Computed values

| Crystal | Space group | Theory | G-modulus [GPa] | Modulus of elasticity [GPa] |
|---|---|---|---|---|
| N3 Nb2 | Pnma | r²SCAN | 147 | 383 |
| calcium metavanadate | C2/m | r²SCAN+rVV10 | 28 | 67 |
| Nb5 O30 V7 | P2 | r²SCAN+rVV10 | 45 | 103 |
| Co1 Ge1 Sc1 | P-62m | r²SCAN | 75 | 185 |